DFT results

formula & symmetry & system & measured & functional & remark & result \\
\hline
cubic Cs3ErAs2(111) & Ia-3 & - & - & r²SCAN & 4f levels left out & valence band maximum below the vacuum level 1.70 eV \\
Ag & P-3m1 & - & Ag (phase not stated): band gap = 0 eV (a metal, no gap) & DFT-LDA & - & theoretical energy gap 0.00 eV \\
orthorhombic Ca2Rh2Zn & Immm & - & - & r²SCAN & - & average volume per atom 20.0 Å^3/atom \\
CsAsSe2 & C2/c & - & - & HSE & - & theoretical energy gap 2.56 eV \\
trigonal GaGe2Te & P-3m1 & - & - & HSE & - & theoretical energy gap 0.84 eV \\
monoclinic CaAs2O6 & C2/c & - & - & r²SCAN & - & crystal density 3.50 g/cm³; E_compound − E_competing phases 77 meV atom⁻¹; crystal binding energy relative to isolated atoms 4.62 eV/atom \\
hexagonal MnV2Te3 & P63/mcm & - & - & r²SCAN & - & average volume per atom 23.6 Å^3/atom \\
triclinic NaGdCd10O8S4 & P1 & - & - & r²SCAN & - & B0 65 GPa \\
monoclinic Sc4Zr2Cu8Be12Zn3 & C2/m & - & - & r²SCAN & - & mean formation energy of a set of vacancies 1.68 eV \\
ScGa3Al2 & P-4m2 & - & - & r²SCAN & - & crystal density 4.74 g/cm³; E_compound − E_competing phases 111 meV atom⁻¹; crystal binding energy relative to isolated atoms 3.52 eV/atom; DOS at the Fermi level 0.54 per eV per atom \\
tetragonal Fe2B & I4/mcm & (103) surface & Fe2B (I4/mcm): work function = 3.3 eV & r²SCAN & - & WF 4.41 eV \\
Zr2Rh2N & P-3m1 & - & - & r²SCAN & - & crystal density 8.76 g/cm³; E_compound − E_competing phases 350 meV atom⁻¹; crystal binding energy relative to isolated atoms 6.34 eV/atom; DOS at the Fermi level 0.50 per eV per atom \\
rhombohedral ScRhZrRuTe2 & R3m & - & - & r²SCAN & - & theoretical lowest direct bandgap 1.13 eV \\
monoclinic Cs6Sc8O15 & C2/m & - & - & a learned potential, on a structure that the potential relaxed and DFT didn't & - & MLIP-relaxed volume (no DFT relaxation) 16.50 Å^3/atom; MLIP formation energy (MLIP-relaxed structure, no DFT relaxation) -3.110 eV/atom; MLP-predicted formation energy with respect to competing phases for a structure relaxed by the MLP only, without DFT 51 meV atom⁻¹ \\
trigonal Sr5Ta4O15 & P-3c1 & - & - & r²SCAN & - & average volume per atom 13.3 Å^3/atom \\
tetragonal Hf2Bi2N & I4/mmm & - & - & vdW-DF-cx & - & average volume per atom 24.5 Å^3/atom \\